Simulation summary

r²SCAN+SOC run on Ca6Zn5Ga (#65), (010)-oriented surface, d_slab = 22.9 Å finished: vacuum work function = 3.07 eV
HSE06 run on Zr3ZnIn2 (#123), (110)-oriented surface, d_slab = 6.5 Å finished: vacuum work function = 3.79 eV
PBEsol run on Hf2Zn3, thin (001)-oriented layer, thickness ~8 Å, In replacing the outermost Zn atoms finished: vacuum work function = 4.32 eV
PBEsol run on ScHfRuCo (#99), (110)-oriented surface, d_slab = 6.7 Å finished: vacuum work function = 4.30 eV
PBEsol run on RuAl2 (Fddd), (100) surface, 10.6 Å film finished: vacuum work function = 4.60 eV
r²SCAN+SOC run on Nb2Mo3Si10 (#69), (001)-oriented surface, d_slab = 11.4 Å finished: vacuum work function = 3.73 eV
LDA run on CaIrNiP2 (#119), (100)-oriented surface, d_slab = 3.9 Å finished: vacuum work function = 4.10 eV
HSE06 run on Ba4Zn2In (#166), (10-11)-oriented surface, d_slab = 4.9 Å finished: vacuum work function = 2.08 eV
LDA run on MoSi2 (Pnma), (001) surface, 8.4 Å film finished: vacuum work function = 4.07 eV [lab value: MoSi2 (I4/mmm): work function = 4.73 eV]
r²SCAN+D3(BJ) run on YRh2Sn (#194), (10-10)-oriented surface, d_slab = 7.7 Å finished: vacuum work function = 3.74 eV
HSE06 run on Sc2Ag3 (#139), (110)-oriented surface, d_slab = 9.8 Å finished: vacuum work function = 3.96 eV
HSE06 run on La3Ni2Ge2 (#71), (100)-oriented surface, d_slab = 4.3 Å finished: vacuum work function = 3.20 eV